Calculations on hexagonal lanthanum bromide (P63/m) with r²SCAN+rVV10 shifted to the HSE06 gap yield an energy at which direct absorption first reaches 1 per micrometre of 4.73 eV, a calculated onset–gap separation (E_onset − E_gap) of 0.09 eV, an energy at which direct absorption first reaches 10 per micrometre of 4.83 eV, a 589 nm absorption coefficient due to k-conserving transitions of 0.00 per μm and an ideal PCE at 0.5 μm absorber thickness (direct transitions only) of 0.0 %.

With r2SCAN, we obtain for RbBa2Bi2O7 (I4mm) a DOS at the Fermi level (SOC included) of 0.11 per eV per atom.

With r²SCAN+rVV10 shifted to the HSE06 gap, we obtain for C12H28N2O4Pd (P-1) an energy at which direct absorption first reaches 1 per micrometre of 5.09 eV, a calculated onset–gap separation (E_onset − E_gap) of 0.30 eV, an energy at which direct absorption first reaches 10 per micrometre of 5.43 eV, a 589 nm absorption coefficient due to k-conserving transitions of 0.00 per μm and an ideal PCE at 0.5 μm absorber thickness (direct transitions only) of 0.0 %.

Calculations on K3Ce2YO6 (C2/m) with r²SCAN+U yield an yttrium electric field gradient (Vzz) of 6.95 ×10²¹ V/m² and an yttrium electric field gradient (EFG) asymmetry parameter of 0.02.

Calculations on ScMo2B2 (P4/mbm) with r2SCAN yield a mean Bader basin volume V_Bader of Sc of 9.2 Å³, a mean Bader basin volume V_Bader of Mo of 15.1 Å³ and a mean Bader basin volume V_Bader of B of 10.0 Å³.

Calculations on InGaBi (I4mm) with r²SCAN+rVV10 yield a spectral reflectance R(λ) at 450 nm of 85 %, a spectral reflectance R(λ) at 550 nm of 82 %, a spectral reflectance R(λ) at 633 nm of 80 % and a spectral reflectance R(λ) at 650 nm of 80 %.

Calculations on Ca2TiPt4Ga3 (P-4m2) with r2SCAN yield a N(EF) of 0.46 per eV per atom.

Calculations on V2RuB2 (Cmmm) with r2SCAN yield a spectral reflectance R(λ) at 450 nm of 56 %, a spectral reflectance R(λ) at 550 nm of 56 %, a spectral reflectance R(λ) at 633 nm of 57 % and a spectral reflectance R(λ) at 650 nm of 57 %.

Calculations on Ba2CaAg2CuF14 (C2/c) with r²SCAN+U yield a calcium electric field gradient (Vzz) of 2.58 ×10²¹ V/m², a calcium electric field gradient (EFG) asymmetry parameter of 0.37, a size of the Ca NMR quadrupolar coupling CQ of 2.55 MHz, a highest nuclear quadrupole resonance frequency of calcium of 0.539 MHz, a copper electric field gradient (Vzz) of -21.0 ×10²¹ V/m² and a copper electric field gradient (EFG) asymmetry parameter of 0.42.

Calculations on Ba(SeH)F (Amm2) with r²SCAN shifted to the HSE06 gap yield an energy at which direct absorption first reaches 1 per micrometre of 3.82 eV, a calculated onset–gap separation (E_onset − E_gap) of 0.04 eV, an energy at which direct absorption first reaches 10 per micrometre of 5.02 eV, a 589 nm absorption coefficient due to k-conserving transitions of 0.00 per μm and an ideal PCE at 0.5 μm absorber thickness (direct transitions only) of 0.2 %.

Calculations on CaY2Se4 (Pnma) with HSE06 yield a calculated Eg (direct) of 1.94 eV and a calculated band gap with SOC of 1.87 eV.

Calculations on Ag3CuCl4 (I-42m) with r²SCAN+rVV10 yield a mean Bader basin volume V_Bader of Ag of 19.8 Å³, a mean Bader basin volume V_Bader of Cu of 14.1 Å³ and a mean Bader basin volume V_Bader of Cl of 23.0 Å³.